Simulation summary

We ran GFN1-xTB (tight binding) on Ga1 In1 N2 [R3m] (uniaxially strained by -1.5% along [0001]) and found that its energy difference ΔE with respect to the unstrained lattice is 1.369 meV per atom and its longitudinal stress in uniaxial tension (+) or compression (−) is -1.888 GPa. We ran PET-MAD-S 1.6 (machine-learned potential) on wurtzite zinc oxide [P63mc] (+0.8% (0001) biaxial strain) and found that its energy difference ΔE with respect to the unstrained lattice is 1.044 meV per atom and its half-trace of the in-plane stress tensor (compression negative) is 1.762 GPa. When Ge3 Si1 [P-4m2] (+3% (001) biaxial strain) is calculated with r2SCAN, the energy difference ΔE with respect to the unstrained lattice is 17.70 meV per atom and the half-trace of the in-plane stress tensor (compression negative) is 4.170 GPa. We ran PBEsol on In2AlN3 [I-4m2] (+3.6% uniaxial strain along [001]) and found that its energy difference ΔE with respect to the unstrained lattice is 5.961 meV per atom and its longitudinal stress in uniaxial tension (+) or compression (−) is 4.187 GPa.